Calculated properties

Q: What does revPBE give for Ge3 Si1 (P3m1, trigonal) (-4.5% isotropic strain within the (0001) plane)?
A: The calculated band gap is 0.00 eV.

Q: What does RPBE give for GaTaC2 (P63mc)?
A: The me* is 1.09 m_e.

Task: estimate the MACE-MPA-0 (machine-learned potential) result for Si4 Ti3 V1 (Pmmm, orthorhombic) (+1% isotropic strain within the (001) plane).
Answer: mean atomic volume 14.2 Å^3/atom

Task: estimate the DFT-r2SCAN result for Ge1 Mg1 N2 (P3m1, trigonal) (remark: doubtful).
Answer: static relative permittivity 10.2

Task: estimate the DFT-PBE result for a sheet of WPI (-3% biaxial strain in its plane).
Answer: wavenumber of the lowest-lying optical phonon at the Brillouin zone centre (negative if imaginary) 93.25 1/cm

Q: What does DFT (LDA) give for N4 Ta1 Zr3 (R-3m, rhombohedral)?
A: The mean atomic volume is 11.3 Å^3/atom.

Q: What does SevenNet-l3i5 (machine-learned potential) give for Ag1 Au1 Mg2 Zn2 (P-6m2, hexagonal) (remark: without LO-TO splitting)?
A: The highest-frequency Γ mode without LO–TO splitting is 256 1/cm.

Q: What does rSCAN give for BaCaHf2O6 (Pmm2) (remark: doubtful: it includes the strain energy of another functional's geometry)?
A: The E_form is -3.58 eV per atom.

Q: What does DFT-PBEsol give for Cd2Mn2SeTe3 (Cm) (+3% biaxial strain in the (001) plane)?
A: The maximum first-shell bond length around cadmium is 2.828 angstrom and the lattice strain Δd/d0 of the (001) planes is -3.955 %.

Q: What does revPBE+D3(BJ) give for Al1 As1 In1 P1 (P3m1, trigonal) (-2.4% isotropic strain within the (0001) plane)?
A: The calculated direct gap Eg,dir is 0.725 eV.

Task: estimate the DFT-r2SCAN result for Co1 Ru1 Si2 (P4/mmm, tetragonal).
Answer: calculated band gap 0.00 eV

Task: estimate the EAM (force field) result for Fe2Co3Pt3 (P-4m2) (+1.2% uniaxial strain along [001]).
Answer: energy difference ΔE with respect to the unstrained lattice 0.417 meV atom⁻¹ and uniaxial stress (+ tensile, − compressive) 0.932 GPa